Simulation summary

rhombohedral GaSiS (R-3m, no. 166)
functional: r2SCAN
ρ: 3.26 g/cm3
energy relative to competing phases: 25 meV/atom
crystal binding energy relative to isolated atoms: 3.98 eV atom⁻¹

cubic Li2PdSb (lithium palladium antimonide) (F-43m, no. 216)
functional: r2SCAN
ρ: 6.30 g/cm3
energy relative to competing phases: -18 meV/atom
crystal binding energy relative to isolated atoms: 3.15 eV atom⁻¹
N(E_F): 0.31 per eV per atom

zircon-type thorium silicate
functional: r2SCAN
ρ: 6.65 g/cm3
energy relative to competing phases: -19 meV/atom
crystal binding energy relative to isolated atoms: 7.29 eV atom⁻¹
experimental value: density = 6.63 g/cm³ (α, zircon type (thorite), grown from tungstate melt)

BaRu2H7 (Cmmm)
functional: r2SCAN
ρ: 6.13 g/cm3
energy relative to competing phases: 151 meV/atom
crystal binding energy relative to isolated atoms: 3.27 eV atom⁻¹
N(E_F): 0.37 per eV per atom